When orthorhombic SrK₂TeI₂ (Ibam) is calculated with r²SCAN+rVV10, the heat of formation is -1.8 eV atom⁻¹.
We ran r²SCAN+U on cubic calcium vanadium oxide (Ca₆VO₈) (Fm3̄m) (remark: the magnetic order is undecided) and found that its net magnetization is 0.1 Bohr magnetons per atom.
When monoclinic Sb₂OSe₂ (C2/m) is calculated with r²SCAN+D4, the volume per atom is 24 Å3/atom.
We ran r²SCAN on a neutral Y vacancy in CaY7Ag2GeSi6As3 (R3m) and found that its change in net spin moment caused by a single vacancy is 0.00 μB.
We ran GGA-PBEsol on trigonal Sn₆HgPbCa₂₀As₆Se₁₈ (P3̄1m) and found that its mass density is 4.62 g/cm^3 and its energy relative to competing phases is 36 meV atom⁻¹.
We ran r²SCAN on the (110) facet of monoclinic Zn₄PS₂Br (Pc) and found that its surface energy per unit area is 0.4 J m⁻².
When Si11C13 (P63cm) is calculated with HSE, the net magnetization is 0.0 Bohr magnetons per atom.
We ran r²SCAN on LuB (Cmcm) and found that its net magnetization is 0.0 Bohr magnetons per atom.